Calculated properties

Crystal, Symmetry, Case, Method, Calculated direct band gap [eV]
rhombohedral KNbO3 (potassium niobate), R-3, "(10-11) face, film 9.1 angstroms in thickness", HSEsol, 5.474
monoclinic RbNaCdO2, C2/c, -, LDA, 1.057